Ga2O3 with an amorphous structure, Ga atom (bonded to 4 O; 2.84 Å from the defect) at an O vacancy holding two H (charge +2; as one H on metal and a hydroxyl; the missing O was bonded to 4 Ga; nearest metals Ga at 1.8 Å, Ga at 2.1 Å, Ga at 2.2 Å, Ga at 2.4 Å and Ga at 3.3 Å) | HSE06 on r2SCAN geometries (remark: such values missed their lab check; a learned potential made the glass) | ⁷¹Ga NMR quadrupolar coupling parameter C_Q -19.1 MHz
a-InGaZnO4 at a low density of 5.24 g/cm³, Ga atom (bonded to 4 O at 1.81 to 1.88 Å), pristine, quenched model 5 | HSE06 on r2SCAN geometries (remark: such values missed their lab check; a learned potential made the glass) | ⁷¹Ga NMR quadrupolar coupling parameter C_Q -12.8 MHz
amorphous In-Ga-Zn oxide (In:Ga:Zn = 1:3:2), Ga atom (bonded to 4 O; 3.16 Å from the defect) at an O vacancy holding one H (charge -1; as H on metal; the missing O was bonded to 1 Ga and 3 Zn; nearest metals Ga at 1.6 Å, Zn at 1.6 Å, Ga at 2.0 Å, Ga at 3.2 Å and Ga at 3.3 Å) | LAK on r2SCAN geometries (remark: such values missed their lab check; a learned potential made the glass; it may ionize in a larger cell; metals trap two of the electrons, and in HSE06 such forms are almost never as stable as charge +1; the sign means little, as η is near 1) | ⁷¹Ga NMR quadrupolar coupling parameter C_Q -9.8 MHz